DFT results

## NiSi2, A step (close-packed, with a square microfacet) on the (111) surface, fluorite structure, unreconstructed, terrace ending in a whole Si-Ni-Si layer, one layer high, from the vicinal (223) surface with terraces 15.4 Å wide, second lowest-energy edge termination in PBEsol at midway chemical potentials, whose least coordinated atom is Si with 5 neighbours, with 1 more Si atom per period than the crystal and its terraces would have
RPBE on rescaled PBEsol geometries results
remark: the same calculation in r2SCAN+rVV10 missed its lab check
step formation energy per period at chemical potentials midway between the elemental limits: 901 meV
step formation energy β per unit length (chemical potentials halfway between the elemental limits): 232.8 meV/Å
ledge energy per edge period in equilibrium with a pure nickel reservoir: 1135 meV
ledge energy per edge period in equilibrium with a pure silicon reservoir: 667 meV